| formula | symmetry | case | method | EA [eV] | experiment |
|---|---|---|---|---|---|
| orthorhombic AlK$_2$NaP$_2$(010) surface | Ibam, no. 72 | K termination above P, from the bulk band edges | r²SCAN+rVV10 | -0.13 | - |
| double perovskite Ca$_2$O$_6$SbSc(010) surface | - | 2 O termination above Ca, from the bulk band edges | r²SCAN | 2.50 | - |
| monoclinic Ge$_3$O$_8$Zn$_2$(100) surface | C2/m, no. 12 | Zn termination above 4 O, from the bulk band edges | r²SCAN | 3.65 | - |
| Y4Zr3O12 | P-1 | (112) surface, ending in O over O and 4 O, from the bulk band edges | HSE | 1.45 | - |
| skutterudite CeP$_{12}$Ru$_4$(211) surface | - | P termination above P, P, P and Ru$_2$P$_2$, from the bulk band edges | r²SCAN | 5.04 | - |
| orthorhombic B$_2$FLi$_6$O$_6$Rb(010) surface | Pnma, no. 62 | RbF termination above Li, from the bulk band edges | HSE | -0.48 | - |
| β-silicon nitride(10$\bar{1}$0) surface | P6$_3$/m, no. 176 | Si termination above N, from the bulk band edges | HSE | 1.16 | Si3N4 (amorphous): electron affinity 2.1 eV |
| orthorhombic dicalcium ruthenate(100) surface | Pbca, no. 61 | O termination above O and Ca$_2$Ru, from the bulk band edges | HSE | 2.99 | - |
| 2H-AgGaO2 | P63/mmc | (10-11) surface, ending in half a plane of Ga over O, from the bulk band edges | HSE | 3.60 | - |
| tetragonal ordered In$_{0.75}$Ga$_{0.25}$Sb(101) surface | I$\bar{4}$2m, no. 121 | a half layer of Sb termination above In, from the bulk band edges | HSE | 4.25 | - |
| InO$_3$Rh perovskite(100) surface | - | 2 O termination above InO, from the bulk band edges | r²SCAN | 4.09 | - |
| trigonal As$_2$O$_6$Sr(10$\bar{1}$0) surface | P$\bar{3}$1m, no. 162 | 2 O termination above As, from the bulk band edges | HSE | 4.24 | - |
| monoclinic SSiTe(100) surface | P2$_1$/c, no. 14 | Te termination above S, from the bulk band edges | r²SCAN+rVV10 | 3.60 | - |
| ilmenite-type manganese metastannate(10$\bar{1}$4) surface | R$\bar{3}$, no. 148 | O termination above 2 O, from the bulk band edges | r²SCAN+U | 4.73 | - |
| CuPt-ordered Ga$_{0.5}$Al$_{0.5}$As(11$\bar{2}$0) surface | - | GaAlAs$_2$ termination above GaAlAs$_2$, from the bulk band edges | r²SCAN | 4.01 | - |
| K3Ta2AsS11 | Cc | (110) surface, ending in 2 S over K, from the bulk band edges | HSE | 3.47 | - |
| tetragonal germanium ditelluride(101) surface | I$\bar{4}$2d, no. 122 | a half layer of Te termination above Te and Ge, from the bulk band edges | r²SCAN+rVV10 | 4.50 | - |
| monoclinic AsGePZn(010) surface | Cc, no. 9 | AsGePZn termination above AsGePZn, from the bulk band edges | r²SCAN | 4.03 | - |
| orthorhombic BaCrF$_5$(010) surface | P2$_1$2$_1$2$_1$, no. 19 | a half layer of F termination above BaCrF, F, a half layer of F and F, from the bulk band edges | r²SCAN+U | 3.03 | - |
| lithiotantite (LiO$_8$Ta$_3$) | - | (001) surface, O termination above O, from the bulk band edges | HSE | 5.01 | - |
| monoclinic chromium tetraphosphide(13$\bar{1}$) surface | C2/c, no. 15 | P termination above 2 P, from the bulk band edges | r²SCAN | 4.61 | - |
| orthorhombic BaCaSi(101) surface | Pnma, no. 62 | Ba termination above Si, Ba and Ca, from the bulk band edges | HSE | 1.91 | - |
| triclinic Ge$_7$Si$_{25}$(001) surface | P1, no. 1 | GeSi$_3$ termination above Ge$_2$Si$_2$, GeSi$_3$ and GeSi$_3$, from the bulk band edges | r²SCAN | 4.22 | - |
| La4N2Se2S | C2/m | (010) surface, ending in La4N2Se2S over La4N2Se2S, from the bulk band edges | HSE | 2.32 | - |
| orthorhombic CN$_4$Sr$_4$(001) surface | Pnma, no. 62 | Sr termination above Sr and N, from the bulk band edges | r²SCAN | 0.76 | - |
| C6H8CdI2N4 | C2/c | (201) surface, ending in H over H (out of NH), C, C, half a plane of I, C, N (out of NH), H and N, from the bulk band edges | r²SCAN+rVV10 | 1.80 | - |
| cubic BeTe$_4$Zn$_3$(110) surface | P$\bar{4}$3m, no. 215 | Te termination above 2 Zn, from the bulk band edges | HSE | 2.82 | - |
| monoclinic Co$_3$CuO$_{16}$P$_4$(010) surface | Pm, no. 6 | 2 O termination above Co$_2$P$_2$O$_4$, 2 O and 2 O, from the bulk band edges | r²SCAN | 7.64 | - |
| double perovskite barium gadolinium niobate(100) surface | I4/m, no. 87 | O termination above O and Ba$_2$GdNbO$_2$, from the bulk band edges | r²SCAN | 2.47 | - |
| hexagonal MnNa$_6$Te$_4$(11$\bar{2}$0) surface | P6$_3$mc, no. 186 | Na (out of NaTe) termination above Te (out of NaTe) and Na, from the bulk band edges | r²SCAN+rVV10 | 1.52 | - |
| rhombohedral InNbO$_3$(0001) surface | R$\bar{3}$, no. 148 | In termination above 3 O, from the bulk band edges | HSE | 2.98 | - |
| tetragonal CoO$_4$Sb$_2$(100) surface | P4$_2$/m, no. 84 | SbO$_2$ termination above Sb (out of Sb$_2$O$_2$) and O, from the bulk band edges | r²SCAN+U | 4.17 | - |